| Crystal | System | Theory | Remark | Result |
|---|---|---|---|---|
| SiOₓ (amorphous, x = 1.75, cell formula Si₄₀O₇₀) | reaction Si-Si + HCl → Si-Cl + H-Si of one molecule with one Si-Si bond, attack on Si bonded to 3 O and 1 Si at one representative 2.38 Å bond, displacing Si bonded to 3 O and 1 Si at 107°, 108° and 118° to the breaking bond | PBE0-D3(BJ) on r2SCAN+rVV10 geometries | barely checked against measurements; the glass is a bond-switching model; other bonds change too; probably about 0.2 eV too low, to judge by coupled cluster on molecules | energy of the transition state with respect to the separated reactants (free molecule and glass) 1.62 eV; Ea (from the molecule's lowest state next to the bond) 1.68 eV |
| non-crystalline GeS₂ | reaction S-S + NH3 → S-NH2 + H-S of one molecule with one S-S bond, at one 2.05 Å bond picked for a low transition state and for a low product, with the attacked S bonded to 1 S and 1 Ge, and the leaving S to 1 S and 1 Ge at an angle of 104° to the bond | PBE0-D3(BJ) on r2SCAN+rVV10 geometries | barely checked against measurements; a learned potential made the glass; other bonds change too; probably about 0.2 eV too low, to judge by coupled cluster on molecules | energy of the transition state with respect to the separated reactants (free molecule and glass) 0.46 eV |
| amorphous ZnSnO3 | reaction Zn-O + H2 → Zn-H + H-O of one molecule with one Zn-O bond, at one 2.07 Å bond picked for a low transition state, with the attacked Zn bonded to 4 O, and the leaving O to 3 Zn and 1 Sn at angles of 97°, 111° and 125° to the bond | rev-vdW-DF2 on r2SCAN+rVV10 geometries | barely checked against measurements; a learned potential made the glass; probably about 0.2 eV too low, to judge by coupled cluster on molecules; the search is unsure in glasses with a metal; reducing the cations instead may be far more favourable; includes a lasting rearrangement of the glass | energy of the transition state with respect to the separated reactants (free molecule and glass) 0.89 eV |
| amorphous Si2N2O | reaction Si-O + CH3OH → Si-OCH3 + H-O of one molecule with one Si-O bond, lowest found in a search over such bonds | r2SCAN+rVV10 | barely checked against measurements; a learned potential made the glass; probably about 0.2 eV too low, to judge by coupled cluster on molecules; the attacked bond doesn't fully break | energy of the transition state with respect to the separated reactants (free molecule and glass) -0.12 eV |
| organosilicate glass (SiCOH) with one methyl group to three Si (modelled as Si30C10O55H30) | reaction Si-CH3 + HBr → Si-Br + CH4 of one molecule with one Si-CH3 bond, at one 1.83 Å bond picked as typical, with the attacked Si bonded to 3 O and 1 C, and the leaving C to 3 H and 1 Si at angles of 110°, 111° and 111° to the bond | PBE0-D3(BJ) on r2SCAN+rVV10 geometries | barely checked against measurements; the glass is a bond-switching model; probably about 0.2 eV too low, to judge by coupled cluster on molecules | energy of the transition state with respect to the separated reactants (free molecule and glass) 1.82 eV; Ea (from the molecule's lowest state next to the bond) 1.94 eV |
| SiOₓ (amorphous, x = 1.5, cell formula Si₄₄O₆₆) | reaction Si-Si + H2 → Si-H + H-Si of one molecule with one Si-Si bond, lowest identified by screening such bonds | r2SCAN+rVV10 | barely checked against measurements; the glass is a bond-switching model; probably about 0.2 eV too low, to judge by coupled cluster on molecules | energy of the transition state with respect to the separated reactants (free molecule and glass) 1.76 eV |
| NH₂/NH-terminated β-Si₃N₄(10-10) (4.5 NH₂/nm², 4.5 NH/nm²) | etch step (*N)3Si(NH2) + HCl(g) → (*N)3SiCl + NH3(g) (HCl replacing NH2), simulation box with 1.32 nm² in-plane area | HSE06-D3(BJ)//r2SCAN+rVV10 with a CCSD(T) cluster correction | r2SCAN+rVV10 missed its lab check on barriers; a higher saddle may lie on the way; a lower path may exist; the saddle covers only a later part of the step | transition state energy ETS referenced to the free reactants 0.05 eV |
| a-Si:H with 10 at.% H (H₁₂Si₁₀₈ model) | reaction Si-Si + CH3OH → Si-OCH3 + H-Si of one molecule with one Si-Si bond, average of 3 typical bonds | PBE0-D3(BJ) on r2SCAN+rVV10 geometries | barely checked against measurements; a learned potential made the glass; some cells of the glass have a lower form; probably about 0.2 eV too low, to judge by coupled cluster on molecules; many such bonds gave no path; at some sites the attacked bond doesn't fully break; at some sites a higher saddle may lie on the way | energy of the transition state with respect to the separated reactants (free molecule and glass) 2.73 eV |
| amorphous Zn2SiO4 | reaction Si-O + H2 → Si-H + H-O of one molecule with one Si-O bond, lowest found in a search over such bonds | rev-vdW-DF2 on r2SCAN+rVV10 geometries | barely checked against measurements; a learned potential made the glass; probably about 0.2 eV too low, to judge by coupled cluster on molecules; the search is unsure in glasses with a metal; reducing the cations instead may be far more favourable; a higher saddle may lie on the way | energy of the transition state with respect to the separated reactants (free molecule and glass) 1.07 eV |
| non-crystalline GeSe₂ | reaction Ge-Se + HBr → Ge-Br + H-Se of one molecule with one Ge-Se bond, single reaction site picked for a low TS: breaking bond 2.5 Å, first shell of attacked Ge 3 Se, first shell of leaving Se 2 Ge, angle at leaving atom 93° | rev-vdW-DF2 on r2SCAN+rVV10 geometries | barely checked against measurements; a learned potential made the glass; probably about 0.2 eV too low, to judge by coupled cluster on molecules | energy of the transition state with respect to the separated reactants (free molecule and glass) 0.01 eV; Ea (from the molecule's lowest state next to the bond) 0.50 eV |
| hydroxylated TiO₂ (anatase) (001), 4.7 terminal OH/nm^2 | reaction O-H* + TiBr4 → O-TiBr3* + HBr (first ligand exchange), slab model with a 1.28 nm² lateral cell | rev-vdW-DF2//r2SCAN+rVV10 | r2SCAN+rVV10 missed its lab check on barriers; a lower path may exist | relative energy of the transition state (zero = separated reactants) 0.16 eV; Ea,rev (from an intermediate) 0.19 eV |
| non-crystalline HfSiO₄ | reaction Si-O + CH3OH → Si-OCH3 + H-O of one molecule with one Si-O bond, attack on Si bonded to 4 O, cleaving one typical 1.62 Å bond to O that bridges 2 Si at 133° | r2SCAN on r2SCAN+rVV10 geometries | barely checked against measurements; a learned potential made the glass; probably about 0.2 eV too low, to judge by coupled cluster on molecules; the search is unsure in glasses with a metal | energy of the transition state with respect to the separated reactants (free molecule and glass) 2.24 eV; Ea (from the molecule's lowest state next to the bond) 0.84 eV |
| carbon-doped oxide (SiCOH) with one CH3 per Si (amorphous Si₂₂C₂₂O₃₃H₆₆ model) | reaction Si-O + H2S → Si-SH + H-O of one molecule with one Si-O bond, average of 3 typical bonds | r2SCAN on r2SCAN+rVV10 geometries | barely checked against measurements; the glass is a bond-switching model; probably about 0.2 eV too low, to judge by coupled cluster on molecules; at some sites a higher saddle may lie on the way | energy of the transition state with respect to the separated reactants (free molecule and glass) 2.05 eV; Ea (from the molecule's lowest state next to the bond) 2.06 eV |
| hydrogenated amorphous SiCN with 21 atomic percent hydrogen (simulated as Si₄₆N₃₂C₂₆H₂₈) | reaction Si-N + H2 → Si-H + H-N of one molecule with one Si-N bond, average of 3 typical bonds | PBE0-D3(BJ) on r2SCAN+rVV10 geometries | barely checked against measurements; the glass is a bond-switching model; this glass's gap and easiest reactions may be those of defects; probably about 0.2 eV too low, to judge by coupled cluster on molecules; many such bonds gave no path; at some sites the attacked bond doesn't fully break | energy of the transition state with respect to the separated reactants (free molecule and glass) 2.30 eV; Ea (from the molecule's lowest state next to the bond) 1.58 eV |
| amorphous InGaZnO4 | reaction Ga-O + CH3OH → Ga-OCH3 + H-O of one molecule with one Ga-O bond, at one 1.84 Å bond picked for a low transition state, with the attacked Ga bonded to 4 O, and the leaving O to 3 Ga at angles of 114° and 152° to the bond | r2SCAN+rVV10 | barely checked against measurements; a learned potential made the glass; other bonds change too; probably about 0.2 eV too low, to judge by coupled cluster on molecules; the search is unsure in glasses with a metal; the attacked bond doesn't fully break; a higher saddle may lie on the way | energy of the transition state with respect to the separated reactants (free molecule and glass) 0.82 eV |
| porous organosilicate glass (SiCOH) with two methyl groups to three Si (modelled as Si27C18O45H54) | reaction Si-CH3 + HBr → Si-Br + CH4 of one molecule with one Si-CH3 bond, at one 1.84 Å bond picked for a low product, with the attacked Si bonded to 3 O and 1 C, and the leaving C to 3 H and 1 Si at angles of 110°, 111° and 111° to the bond | rev-vdW-DF2 on r2SCAN+rVV10 geometries | barely checked against measurements; the glass is a bond-switching model; probably about 0.2 eV too low, to judge by coupled cluster on molecules | energy of the transition state with respect to the separated reactants (free molecule and glass) 1.48 eV; Ea (from the molecule's lowest state next to the bond) 1.70 eV |
| amorphous SiOCN with 11% H (modelled as Si40O40N18C10H14) | reaction Si-N + H2S → Si-SH + H-N of one molecule with one Si-N bond, at one 1.81 Å bond picked as typical, with the attacked Si bonded to 2 O and 2 N, and the leaving N to 3 Si at angles of 106° and 127° to the bond | r2SCAN on r2SCAN+rVV10 geometries | barely checked against measurements; the glass is a bond-switching model; probably about 0.2 eV too low, to judge by coupled cluster on molecules | energy of the transition state with respect to the separated reactants (free molecule and glass) 2.45 eV; Ea (from the molecule's lowest state next to the bond) 2.52 eV |
| Si(100)-(2×1) passivated with one Cl per dimer atom (two per dimer) | etch step (*Si)2(*SiCl)SnCl + Cl(g) → Sn-Cl-Si, with the radical bridging the two atoms whose bond has parted (Cl• breaking the Sn-Si back bond, from the Sn side; Sn in place of the reacting Si atom), periodic surface cell, 1.18 nm² in area | rev-vdW-DF2//r2SCAN+rVV10 | r2SCAN+rVV10 missed its lab check on barriers; a barrierless path may exist; its electronic state is in doubt; other bonds change too; semilocal DFT tends to lower or remove radicals' barriers; the saddle may be that of another motion; without the halogen atom's spin-orbit coupling | apparent activation barrier relative to the separated reactants -0.36 eV |
| non-crystalline As₂Se₃ | reaction As-Se + NH3 → As-NH2 + H-Se of one molecule with one As-Se bond, attack on As bonded to 3 Se, cleaving one typical 2.41 Å bond to Se that bridges 2 As at 94° | rev-vdW-DF2 on r2SCAN+rVV10 geometries | barely checked against measurements; a learned potential made the glass; probably about 0.2 eV too low, to judge by coupled cluster on molecules; a higher saddle may lie on the way | energy of the transition state with respect to the separated reactants (free molecule and glass) 1.39 eV |
| Si-rich a-SiN:H with 13 at.% H (Si₅₂N₅₆H₁₆ model) | reaction Si-Si + H2 → Si-H + H-Si of one molecule with one Si-Si bond, local environment of one typical 2.37 Å bond: 1 H, 2 N and 1 Si around the attacked Si, 2 N and 2 Si around the departing Si, with angles of 105°, 115° and 124° to the bond at the latter | rev-vdW-DF2 on r2SCAN+rVV10 geometries | barely checked against measurements; the glass is a bond-switching model; other bonds change too; probably about 0.2 eV too low, to judge by coupled cluster on molecules; the highest of 2 saddles; a higher saddle may lie on the way | energy of the transition state with respect to the separated reactants (free molecule and glass) 2.17 eV; Ea (from the molecule's lowest state next to the bond) 0.50 eV |
| non-crystalline Al₃O₃N | reaction Al-O + NH3 → Al-NH2 + H-O of one molecule with one Al-O bond, single representative site, d(Al–O) = 1.77 Å, attacked Al coordination: 3 O + 1 N, leaving O coordination: 3 Al, ∠Al–O–Al = 112° and 114° to the breaking bond | r2SCAN+rVV10 | barely checked against measurements; a learned potential made the glass; other bonds change too; probably about 0.2 eV too low, to judge by coupled cluster on molecules; the search is unsure in glasses with a metal; the attacked bond doesn't fully break; a higher saddle may lie on the way | energy of the transition state with respect to the separated reactants (free molecule and glass) 3.20 eV |
| non-crystalline Ta₂O₅ | reaction Ta-O + HBr → Ta-Br + H-O of one molecule with one Ta-O bond, lowest identified by screening such bonds | r2SCAN+rVV10 | barely checked against measurements; a learned potential made the glass; probably about 0.2 eV too low, to judge by coupled cluster on molecules; the search is unsure in glasses with a metal; the molecule may have easier ways to react; the attacked bond doesn't fully break | energy of the transition state with respect to the separated reactants (free molecule and glass) 0.60 eV |
| hydrogenated amorphous SiC with 42 atomic percent hydrogen (simulated as Si₄₀C₄₄H₆₀) | reaction Si-H + CH3OH → Si-OCH3 + H2 of one molecule with one Si-H bond, lowest identified by screening such bonds | rev-vdW-DF2 on r2SCAN+rVV10 geometries | barely checked against measurements; the glass is a bond-switching model; probably about 0.2 eV too low, to judge by coupled cluster on molecules | energy of the transition state with respect to the separated reactants (free molecule and glass) 1.11 eV |
| amorphous GeSe | reaction Ge-Se + HCl → Ge-Cl + H-Se of one molecule with one Ge-Se bond, at one 2.43 Å bond picked as typical, with the attacked Ge bonded to 2 Se and 1 Ge, and the leaving Se to 2 Ge at an angle of 104° to the bond | r2SCAN+rVV10 | barely checked against measurements; a learned potential made the glass; probably about 0.2 eV too low, to judge by coupled cluster on molecules; the attacked bond doesn't fully break | energy of the transition state with respect to the separated reactants (free molecule and glass) 0.92 eV; Ea (from the molecule's lowest state next to the bond) 0.64 eV |
| hydroxylated α-cristobalite SiO₂(101) (4.9 OH/nm², single silanols) | etch step (*O)3SiCl + HCl(g) + H2O(g) → (*O)2SiCl2 + *OH + H2O(g) (HCl breaking the Si-O back bond, with H2O as the proton's relay), simulation box with 1.63 nm² in-plane area | rev-vdW-DF2//r2SCAN+rVV10 | r2SCAN+rVV10 missed its lab check on barriers; a higher saddle may lie on the way; a lower path may exist | transition state energy ETS referenced to the free reactants 0.88 eV; reverse barrier from the adsorbed products 0.28 eV |
| amorphous GeO2 | reaction Ge-O + CH3OH → Ge-OCH3 + H-O of one molecule with one Ge-O bond, at one 1.74 Å bond picked as typical, with the attacked Ge bonded to 4 O, and the leaving O to 2 Ge at an angle of 126° to the bond | r2SCAN on r2SCAN+rVV10 geometries | barely checked against measurements; a learned potential made the glass; probably about 0.2 eV too low, to judge by coupled cluster on molecules; the highest of 2 saddles | energy of the transition state with respect to the separated reactants (free molecule and glass) 1.21 eV |
| clean Ge(001)-(2×1) | reaction SiH3CH3(g) → SiH2CH3* + H* (dissociative adsorption; SiH2CH3 goes to the P atom and H to the Ge atom) at the two atoms of one dimer (bare Ge and bare P), slab model with a 2.56 nm² lateral cell | HSE06-D3(BJ)//r2SCAN+rVV10 | r2SCAN+rVV10 missed its lab check on barriers; its electronic state is in doubt | relative energy of the transition state (zero = separated reactants) -0.15 eV |
| non-crystalline ZrO₂ | reaction Zr-O + H2S → Zr-SH + H-O of one molecule with one Zr-O bond, one bond chosen for product stability, 1.96 Å long, coordination 6 O at the attacked Zr and 2 Zr at the leaving O, angle at that O 146° | PBE0-D3(BJ) on r2SCAN+rVV10 geometries | barely checked against measurements; a learned potential made the glass; other bonds change too; probably about 0.2 eV too low, to judge by coupled cluster on molecules; the search is unsure in glasses with a metal | energy of the transition state with respect to the separated reactants (free molecule and glass) 1.26 eV; Ea (from the molecule's lowest state next to the bond) 0.62 eV |
| bare Cu(100) | reaction CoCp(CO)2 → Co(C5H5)(CO)* + CO* (dissociative adsorption), 1.01 nm² cell | RPBE//r2SCAN+rVV10 | r2SCAN+rVV10 missed its lab check on barriers; a higher saddle may lie on the way; a structure isn't fully relaxed | relative energy of the transition state (zero = separated reactants) 0.62 eV; activation energy of the reverse reaction 0.32 eV |